Relaxed structures from a DFT study of N on P's site at the P core of the 90° Shockley partial in InP (F-43m)

They can include metastable forms and reference structures, such as a clean host or a free molecule. Learned potentials proposed many of the starting structures, and made any amorphous part.

The defect in the dipole's cell (In288NP287, charge -2), relaxed in r2SCAN:
576
Lattice="20.4103 -20.5032 0.021 22.9027 20.5032 -0.0398 0 0 16.707" pbc="T T T"
P 21.212 -17.523 0.023
In 23.607 -16.661 0.019
P 16.272 -14.1 0.027
In 18.688 -13.244 0.018
P 11.416 -10.677 0.033
P 18.672 -10.68 0.009
In 13.839 -9.808 0.007
In 8.949 -6.371 0.024
P 37.658 -3.908 0.038
P 8.85 -3.814 0.022
In 3.956 -2.981 0.018
P 39.697 -0.454 -0.016
In 1.097 0.423 0.02
In 8.184 0.406 0.039
P 36.865 2.934 0.033
In 39.266 3.837 0.001
P 31.887 6.344 0.045
P 24.603 6.417 -0.015
P 17.438 6.452 -0.008
In 34.307 7.235 0.008
In 19.831 7.287 -0.016
In 27.028 7.256 -0.005
P 19.837 9.836 -0.006
P 27.053 9.821 -0.005
In 15.03 10.666 0.016
In 22.232 10.696 -0.013
In 29.475 10.674 0.013
P 29.439 13.24 -0.006
P 22.175 13.252 -0.012
In 17.369 14.06 -0.001
In 24.579 14.104 -0.015
P 24.448 16.66 -0.024
In 19.601 17.497 -0.01
In 33.104 -2.554 0.142
P 3.528 -0.442 0.078
In 31.897 3.754 0.091
P 14.984 13.209 0.059
In 14.549 0.596 0.189
N 34.303 -0.446 1.463
In 12.058 0.597 1.459
P 12.754 -3.72 1.93
P 35.906 -0.548 1.908
In 12.672 -6.3 2.034
P 27.262 -3.852 2.048
In 29.679 -3.033 2.024
P 30.267 -0.507 1.951
P 22.98 -0.426 2.04
In 25.439 0.434 1.961
P 11.426 3.04 2.009
P 25.721 2.988 2.046
In 6.753 3.899 2.034
In 13.787 3.948 2.038
In 9.067 7.294 2.021
P 17.615 -17.511 2.119
In 20.02 -16.654 2.113
P 19.91 -14.095 2.102
P 27.085 -14.056 2.064
In 15.028 -13.266 2.117
In 22.315 -13.241 2.094
P 15.038 -10.682 2.104
P 22.287 -10.682 2.086
P 29.455 -10.668 2.061
In 31.864 -9.863 2.067
In 10.215 -9.77 2.125
In 17.463 -9.822 2.1
In 24.688 -9.815 2.08
P 17.521 -7.254 2.099
P 24.731 -7.26 2.072
P 31.851 -7.329 2.059
P 10.23 -7.179 2.111
In 19.949 -6.401 2.086
In 27.135 -6.408 2.06
In 34.193 -6.362 2.139
P 5.219 -3.818 2.118
P 20.11 -3.84 2.087
In 22.541 -2.964 2.062
In 36.465 -3.047 2.138
In 7.642 -2.916 2.149
In 15.283 -2.927 2.054
P 15.911 -0.44 2.11
In 4.778 0.43 2.142
In 18.285 0.428 2.094
In 40.839 0.437 2.076
P 4.39 2.978 2.08
P 18.508 2.987 2.07
In 35.551 3.72 2.119
In 28.185 3.807 2.052
In 20.903 3.856 2.068
P 35.513 6.326 2.091
P 21.005 6.413 2.073
P 28.249 6.382 2.076
P 13.839 6.481 2.069
In 30.688 7.221 2.137
In 16.241 7.282 2.079
In 23.408 7.28 2.074
P 16.236 9.826 2.094
P 23.434 9.84 2.078
P 30.707 9.81 2.103
In 18.629 10.674 2.083
In 25.847 10.695 2.082
P 18.574 13.219 2.088
P 25.808 13.258 2.078
In 20.957 14.091 2.079
In 28.225 14.124 2.084
P 20.827 16.643 2.071
In 23.211 17.509 2.064
P 22.842 20.057 2.067
P 34.058 -3.814 2.209
P 33.062 2.885 2.239
P 7.235 -0.376 2.257
In 32.676 0.331 2.574
P 12.32 -0.417 3.852
In 28.95 0.401 3.944
In 37.115 0.426 3.999
P 30.655 -4.053 4.132
P 23.708 -3.84 4.147
In 26.122 -2.977 4.128
In 11.645 -2.883 4.089
P 26.528 -0.437 4.088
P 39.601 -0.432 4.119
P 14.924 2.975 4.11
P 22.093 2.99 4.149
P 7.875 3.106 4.145
In 17.312 3.839 4.149
In 10.266 3.943 4.108
In 24.515 3.854 4.134
P 10.257 6.485 4.11
In 19.617 17.53 4.147
P 21.223 -17.52 4.2
In 23.622 -16.662 4.194
P 16.282 -14.096 4.198
P 23.506 -14.106 4.183
In 18.697 -13.243 4.19
In 25.9 -13.248 4.169
P 11.42 -10.678 4.208
P 18.681 -10.681 4.183
P 25.856 -10.696 4.166
In 28.254 -9.862 4.154
In 13.833 -9.768 4.182
In 21.094 -9.826 4.175
P 21.148 -7.267 4.168
P 28.255 -7.323 4.154
P 13.861 -7.181 4.157
In 30.668 -6.57 4.156
In 16.313 -6.363 4.182
In 23.556 -6.396 4.157
In 9.029 -6.239 4.202
P 37.683 -3.905 4.2
P 16.436 -3.799 4.185
P 9.064 -3.631 4.207
In 3.932 -2.993 4.197
In 18.906 -2.961 4.166
P 3.537 -0.448 4.188
P 19.372 -0.43 4.22
In 1.129 0.43 4.174
In 14.719 0.403 4.186
In 21.808 0.436 4.151
P 29.377 2.939 4.163
P 36.857 2.987 4.201
In 39.28 3.842 4.163
P 31.888 6.333 4.249
P 17.405 6.398 4.163
P 24.618 6.419 4.154
In 34.311 7.233 4.18
In 12.653 7.303 4.154
In 19.803 7.254 4.16
In 27.042 7.274 4.158
P 12.637 9.841 4.153
P 19.823 9.809 4.167
P 27.08 9.846 4.165
In 15.031 10.678 4.169
In 22.219 10.679 4.167
In 29.504 10.727 4.18
P 14.985 13.223 4.182
P 22.168 13.235 4.166
P 29.507 13.312 4.167
In 17.376 14.056 4.181
In 24.569 14.092 4.165
P 24.432 16.647 4.157
In 31.876 3.736 4.32
In 32.955 -3.099 4.406
In 8.355 0.587 4.387
P 32.302 -0.632 5.117
In 10.844 0.589 5.651
P 30.213 -0.628 5.915
P 29.449 -10.678 6.247
In 27.118 -6.441 6.244
P 27.205 -3.89 6.235
P 20.113 -3.845 6.242
In 29.606 -3.117 6.205
In 22.541 -2.974 6.234
P 36.176 -0.48 6.179
P 22.975 -0.436 6.232
In 40.833 0.432 6.192
In 25.393 0.455 6.19
P 11.432 3.038 6.171
P 18.486 2.983 6.242
P 25.699 3.003 6.232
In 20.895 3.841 6.234
In 28.146 3.844 6.22
In 13.822 3.863 6.213
P 13.833 6.419 6.223
P 21 6.402 6.246
In 9.065 7.28 6.212
In 16.223 7.271 6.246
In 23.406 7.265 6.242
P 20.823 16.652 6.239
In 23.211 17.519 6.244
P 22.864 20.071 6.229
P 17.601 -17.516 6.295
In 20.013 -16.663 6.289
P 19.903 -14.102 6.282
P 27.08 -14.066 6.272
In 22.309 -13.25 6.273
In 15.069 -13.225 6.285
P 15.053 -10.654 6.268
P 22.279 -10.69 6.266
In 31.853 -9.865 6.269
In 10.217 -9.769 6.294
In 17.478 -9.814 6.269
In 24.679 -9.826 6.252
P 17.532 -7.252 6.256
P 24.712 -7.272 6.25
P 31.846 -7.33 6.271
P 10.23 -7.179 6.288
In 34.24 -6.509 6.328
In 19.957 -6.401 6.254
In 12.671 -6.299 6.269
P 5.198 -3.849 6.277
P 12.742 -3.714 6.271
In 36.511 -3.03 6.277
In 7.609 -2.923 6.274
In 15.251 -2.91 6.296
P 6.988 -0.434 6.323
In 4.617 0.422 6.314
In 18.128 0.436 6.294
P 4.378 2.981 6.27
In 35.644 3.847 6.309
In 6.752 3.887 6.261
P 28.238 6.409 6.254
P 35.554 6.412 6.28
In 30.673 7.257 6.305
P 16.224 9.822 6.256
P 23.431 9.826 6.252
P 30.702 9.835 6.276
In 18.626 10.654 6.255
In 25.845 10.679 6.254
P 18.58 13.201 6.258
P 25.799 13.24 6.251
In 20.959 14.096 6.251
In 28.215 14.099 6.251
P 34.191 -3.974 6.427
P 15.666 -0.373 6.409
P 33.229 2.929 6.439
In 33.876 0.444 6.82
P 10.574 -0.436 8.029
In 29.126 0.43 8.126
P 26.633 -0.43 8.225
In 37.356 0.398 8.235
In 25.891 -13.202 8.345
P 25.871 -10.653 8.343
In 28.276 -9.817 8.333
P 21.137 -7.263 8.349
P 28.303 -7.266 8.335
P 13.894 -7.23 8.334
In 16.334 -6.396 8.35
In 23.548 -6.398 8.339
P 30.783 -3.868 8.333
P 16.487 -3.841 8.34
P 23.697 -3.837 8.329
In 18.934 -2.983 8.337
In 26.108 -2.958 8.313
In 11.269 -2.905 8.264
P 39.749 -0.453 8.323
P 19.374 -0.449 8.329
In 21.784 0.44 8.302
P 7.932 2.98 8.326
P 22.078 2.99 8.327
P 29.396 2.974 8.292
P 15.003 3.109 8.325
In 10.292 3.894 8.272
In 17.377 3.912 8.333
In 24.5 3.859 8.321
P 10.253 6.44 8.293
P 24.603 6.417 8.337
P 17.435 6.457 8.336
In 12.654 7.252 8.312
In 19.831 7.285 8.337
In 27.028 7.257 8.347
P 12.645 9.791 8.319
P 19.835 9.834 8.347
P 27.053 9.821 8.349
In 22.231 10.694 8.341
P 29.439 13.239 8.35
P 22.174 13.251 8.342
In 17.383 14.034 8.344
In 24.579 14.102 8.341
P 24.447 16.658 8.333
In 19.628 17.494 8.34
P 21.212 -17.523 8.383
In 23.608 -16.661 8.375
P 16.275 -14.094 8.381
P 23.507 -14.1 8.363
In 18.694 -13.242 8.373
P 11.414 -10.667 8.391
P 18.672 -10.678 8.363
In 13.84 -9.803 8.364
In 21.087 -9.824 8.354
In 8.949 -6.371 8.381
In 30.707 -6.429 8.351
P 37.684 -3.926 8.36
P 8.85 -3.814 8.377
In 3.956 -2.983 8.375
P 3.531 -0.444 8.44
In 1.103 0.424 8.392
In 8.183 0.404 8.394
P 36.874 2.937 8.385
In 39.284 3.845 8.357
P 31.883 6.358 8.397
In 34.306 7.248 8.371
In 15.039 10.636 8.361
In 29.476 10.671 8.372
P 14.998 13.178 8.408
In 14.552 0.595 8.544
In 31.879 3.775 8.467
In 33.193 -3.095 8.594
P 33.936 -0.633 9.236
In 12.061 0.595 9.813
P 35.98 -0.63 10.149
P 12.755 -3.722 10.284
P 30.017 -0.499 10.288
In 25.389 0.444 10.314
P 27.079 -14.063 10.418
P 22.28 -10.688 10.441
P 29.445 -10.684 10.417
In 31.857 -9.899 10.423
In 24.681 -9.823 10.435
P 31.841 -7.368 10.421
P 24.718 -7.268 10.426
In 19.941 -6.406 10.439
In 27.12 -6.421 10.419
In 12.671 -6.302 10.391
P 27.226 -3.866 10.399
P 20.097 -3.845 10.438
In 22.524 -2.969 10.413
In 29.628 -3.04 10.42
In 15.284 -2.928 10.409
P 22.946 -0.429 10.391
In 18.291 0.428 10.448
P 4.389 2.974 10.437
P 11.426 3.037 10.362
P 18.508 2.988 10.421
P 25.714 2.991 10.4
In 28.178 3.813 10.413
In 6.752 3.893 10.389
In 13.788 3.944 10.391
In 20.905 3.852 10.423
P 35.499 6.303 10.446
P 21.004 6.411 10.428
P 28.245 6.384 10.432
P 13.839 6.476 10.422
In 9.062 7.28 10.375
In 16.243 7.273 10.432
In 23.408 7.276 10.43
P 23.433 9.837 10.433
In 18.629 10.669 10.438
In 25.845 10.692 10.438
P 18.574 13.218 10.446
P 25.807 13.255 10.433
In 20.959 14.089 10.435
In 28.224 14.122 10.44
P 20.825 16.643 10.433
In 23.211 17.509 10.423
P 22.823 20.056 10.432
P 17.609 -17.513 10.482
In 20.018 -16.657 10.473
P 19.903 -14.1 10.46
In 15.017 -13.28 10.471
In 22.309 -13.246 10.45
P 15.031 -10.694 10.458
In 10.213 -9.774 10.487
In 17.456 -9.831 10.454
P 17.514 -7.261 10.452
P 10.23 -7.183 10.467
In 34.223 -6.538 10.548
P 5.218 -3.82 10.474
In 36.5 -3.145 10.468
In 7.641 -2.917 10.504
P 15.916 -0.441 10.464
In 4.779 0.427 10.502
In 40.815 0.437 10.452
In 35.527 3.694 10.469
In 30.688 7.208 10.506
P 16.237 9.816 10.452
P 30.707 9.801 10.462
P 7.235 -0.378 10.614
P 33.019 2.875 10.606
P 34.152 -4.012 10.722
In 32.327 0.391 10.941
P 12.324 -0.419 12.207
In 28.824 0.414 12.342
In 11.646 -2.884 12.444
In 23.62 -16.665 12.549
P 23.501 -14.11 12.538
In 18.677 -13.261 12.547
In 25.896 -13.253 12.524
P 18.667 -10.697 12.537
P 25.85 -10.702 12.52
In 28.248 -9.871 12.51
In 13.826 -9.783 12.539
In 21.081 -9.838 12.53
P 21.134 -7.278 12.521
P 28.245 -7.334 12.507
P 13.858 -7.193 12.512
In 30.66 -6.587 12.515
In 16.308 -6.37 12.538
In 23.541 -6.406 12.512
P 30.646 -4.075 12.482
P 23.68 -3.85 12.5
P 16.434 -3.805 12.54
In 18.904 -2.965 12.524
In 26.089 -2.989 12.483
P 3.527 -0.45 12.545
P 26.436 -0.444 12.453
P 39.512 -0.442 12.463
In 1.116 0.426 12.536
In 14.722 0.401 12.541
In 21.81 0.433 12.521
In 36.986 0.388 12.472
P 29.358 2.931 12.523
P 14.925 2.974 12.465
P 22.092 2.986 12.506
P 7.875 3.103 12.499
In 17.313 3.837 12.505
In 24.515 3.848 12.497
In 39.248 3.813 12.522
In 10.266 3.938 12.462
P 17.405 6.396 12.521
P 24.618 6.414 12.511
P 10.255 6.479 12.465
In 34.298 7.203 12.548
In 12.652 7.292 12.51
In 19.802 7.254 12.516
In 27.042 7.269 12.52
P 12.638 9.826 12.511
P 19.821 9.809 12.524
P 27.079 9.842 12.521
In 22.217 10.678 12.522
In 29.503 10.723 12.536
P 22.165 13.235 12.523
P 29.507 13.308 12.521
In 17.376 14.055 12.541
In 24.567 14.092 12.52
P 24.429 16.647 12.515
In 19.61 17.527 12.511
P 21.222 -17.523 12.557
P 16.258 -14.123 12.554
P 11.415 -10.701 12.564
In 9.028 -6.241 12.557
P 37.68 -3.9 12.579
P 9.065 -3.632 12.561
In 3.929 -2.993 12.553
P 19.373 -0.433 12.579
P 36.812 2.945 12.553
P 31.88 6.29 12.615
In 15.043 10.632 12.551
P 15.01 13.164 12.603
In 8.359 0.584 12.741
In 32.932 -3.094 12.805
In 31.88 3.679 12.759
P 32.263 -0.605 13.354
In 10.847 0.587 14.005
P 30.192 -0.663 14.201
P 11.433 3.037 14.526
P 17.587 -17.525 14.647
In 20.001 -16.672 14.64
P 19.894 -14.11 14.635
P 27.08 -14.067 14.626
In 15.032 -13.267 14.644
In 22.301 -13.256 14.627
P 15.038 -10.686 14.621
P 22.272 -10.697 14.62
P 29.449 -10.68 14.601
In 31.853 -9.864 14.623
In 10.216 -9.777 14.646
In 17.463 -9.831 14.623
In 24.672 -9.832 14.606
P 17.525 -7.266 14.61
P 24.703 -7.28 14.602
P 31.842 -7.335 14.625
P 10.23 -7.185 14.641
In 19.95 -6.409 14.61
In 27.107 -6.449 14.598
In 12.67 -6.304 14.622
P 20.11 -3.851 14.6
P 27.182 -3.9 14.578
P 5.199 -3.849 14.629
P 12.743 -3.717 14.625
In 29.587 -3.149 14.566
In 22.539 -2.978 14.599
In 7.609 -2.923 14.626
P 36.02 -0.514 14.628
P 22.978 -0.441 14.606
In 25.4 0.446 14.599
In 40.769 0.417 14.554
P 4.379 2.981 14.623
P 18.486 2.981 14.598
P 25.698 2.997 14.596
In 20.895 3.84 14.59
In 28.147 3.831 14.595
In 6.753 3.886 14.614
In 13.822 3.862 14.568
P 35.524 6.329 14.632
P 13.834 6.417 14.582
P 21 6.401 14.601
P 28.238 6.399 14.614
In 9.065 7.279 14.566
In 16.226 7.26 14.612
In 23.406 7.264 14.597
P 16.232 9.807 14.639
P 23.431 9.825 14.606
P 30.701 9.826 14.63
In 18.624 10.662 14.613
In 25.844 10.678 14.608
P 18.577 13.21 14.623
P 25.799 13.239 14.604
In 20.955 14.099 14.608
In 28.214 14.1 14.603
P 20.816 16.656 14.601
In 23.203 17.522 14.6
P 22.822 20.071 14.576
In 34.217 -6.458 14.697
In 36.467 -3.036 14.657
In 15.251 -2.912 14.651
P 6.989 -0.435 14.675
In 4.619 0.421 14.663
In 18.13 0.433 14.652
In 35.539 3.731 14.687
In 30.675 7.244 14.664
P 34.136 -3.938 14.848
P 15.667 -0.375 14.765
P 33.174 2.7 14.847
In 33.603 0.026 15.551
P 10.574 -0.437 16.382
In 29.27 0.393 16.493
In 11.269 -2.905 16.616
P 26.721 -0.436 16.597
In 10.293 3.898 16.626
P 10.254 6.444 16.647
P 23.508 -14.1 16.714
In 25.891 -13.201 16.698
P 25.873 -10.652 16.695
In 21.086 -9.824 16.708
In 28.277 -9.81 16.685
P 21.14 -7.262 16.703
P 28.307 -7.261 16.683
P 13.894 -7.234 16.686
In 16.334 -6.398 16.703
In 23.552 -6.395 16.695
In 30.708 -6.396 16.695
P 30.826 -3.854 16.653
P 16.489 -3.843 16.695
P 23.712 -3.835 16.687
In 18.937 -2.985 16.695
In 26.129 -2.954 16.673
P 19.377 -0.45 16.688
In 21.788 0.438 16.67
In 37.271 0.374 16.658
P 7.933 2.982 16.68
P 22.077 2.989 16.683
P 29.411 2.955 16.655
P 15.003 3.109 16.68
In 17.378 3.908 16.69
In 24.499 3.859 16.681
In 12.655 7.261 16.668
P 12.645 9.799 16.676
